First-principles data

* InAg4Li4(101) slab in I4/mmm, No. 139: r2SCAN surface energy 0.76 J/m2
* Tl4SiS4 in Cc, neutral Si vacancy: r2SCAN+rVV10 change of the net moment by a vacancy 0.00 μB